DFT results

At the r2SCAN level, Nb2Mo2AlC3 in P63/mmc, no. 194 shows a volume per atom of 12.5 A^3/atom.

According to rev-vdW-DF2, SbTe in P-3m1, no. 164 has a volume per atom of 32.4 A^3/atom.